Calculated properties

According to transition-state theory on rev-vdW-DF2//r2SCAN+rVV10, the reaction N-H* + MoO2Cl2 → N-MoO2Cl* + HCl at a full inhibitor layer of CF3C2H4SH (bound by CF3C2H4SH + NH2* → C3H4SF3* + NH3; 3.4 per nm²), less one molecule per cell, on amorphous Si3N4 with 4.3 NH2 and 4.3 NH per nm² (1.16 nm² cell, gas at 10 Pa) (remark: not checked against measurements; its edge-sharing tetrahedra may be unusually reactive; one patch of a glass that a learned potential made; the reference layer relaxed to a lower form; the slab has a lower form; with estimated vibrations) has a kB T² d ln k_des/dT for the gaseous product at 400 °C of 0.44 eV and a log10 k_des (k_des in s⁻¹) for the gaseous product at 400 °C of 12.7.

At the transition-state theory on ωB97M-V//r2SCAN+rVV10 level, the reaction O-H* + Hf(NMe2)4 → O-Hf(NMe2)3* + HNMe2 (Hf(NMe2)4 = tetrakis(dimethylamido)hafnium) at a full inhibitor layer of pivalic acid (bound by tBuCOOH + OH* → C5H9O2* + H2O; 2.8 per nm²), less one molecule per cell, on amorphous SiO2 with 4.1 OH per 100 Å² of surface (1.45 nm² supercell, gas pressure 10 Pa) (remark: not checked against measurements; one patch of a glass that a learned potential made; the slab has a lower form; with estimated vibrations) shows a kB T² d ln k_des/dT for the gaseous product at 250 °C of 0.73 eV and a log10 k_des (k_des in s⁻¹) for the gaseous product at 250 °C of 9.8.